crystal	system	method	remark	EB(Co 2p3/2) (EF = 0, calibrated to one experimental line) [eV]
clean Co(0001)	surface Co atom (bonded to 9 Co, and to B of the adsorbate; level with the adsorbate-free surface's top heavy atom) beside the adsorbed product of the step B2H6 → H* + B2H5* (B2H6 dissociates at its B-H bond), coverage 1.19 per nm²	PBEsol ΔSCF on r2SCAN+rVV10 geometries	its lab check passed, but had no case like this; its calibration, in a metal, may not carry over; the product may have lower forms; about the mean of a spin-split line	778.23